DFT results

Q: What does GGA-PBEsol give for La2HfZn3In6 (C2/m)?
A: The formation energy is -0.30 eV/atom.

Q: What does SCAN+rVV10 give for HfNb2Se6 (P-31m)?
A: The formation energy is -1.05 eV/atom.

Task: estimate the MACE-MPA-0 (machine-learned potential) result for Hf2Ti2N3 (Imm2).
Answer: formation energy -1.60 eV/atom

Q: What does TM give for Mg3ZnSTe3 (R3m)?
A: The formation energy is -0.82 eV/atom.

Q: What does MACE-MPA-0 (machine-learned potential) give for PtCu2 (P-62m)?
A: The formation energy is -0.07 eV/atom.

Q: What does HSE give for MgTaCu4 (F-43m) (remark: doubtful: it includes the strain energy of another functional's geometry)?
A: The formation energy is 0.18 eV/atom.

Q: What does GGA-PBEsol give for Pt2HfGe2 (I4/mmm)?
A: The formation energy is -0.43 eV/atom.

Q: What does HSE give for WPt2 (I4/mmm)?
A: The formation energy is -0.27 eV/atom.